First-principles data

Task: estimate the ωB97X-D3(BJ) result for the gas-phase protolysis Ir(CH2CHCHCH2)Cp + HCl → Ir(CH2CHCHCH2)Cl + CpH.
Answer: reacting Ir-C bond length in reactant 1 2.19 angstrom, Mayer bond order (MBO) of the reactive Ir–C bond in the first reactant 2.16, Hirshfeld partial charge on the Ir atom of the first reactant 0.15 e, H–Cl interatomic distance for the bond undergoing reaction in the second reactant 1.28 angstrom and MBO of the reacting H–Cl bond in reactant 2 0.99

Task: estimate the ωB97X-D3(BJ) result for the gas-phase protolysis Ir(EtCp)(CO)2 + HCl → IrCl(CO)2 + EtCpH (EtCpH: 1-ethylcyclopentadiene).
Answer: reacting Ir-C bond length in reactant 1 2.23 angstrom, Mayer bond order (MBO) of the reactive Ir–C bond in the first reactant 1.79, Hirshfeld partial charge on the Ir atom of the first reactant 0.04 e, H–Cl interatomic distance for the bond undergoing reaction in the second reactant 1.28 angstrom and MBO of the reacting H–Cl bond in reactant 2 0.99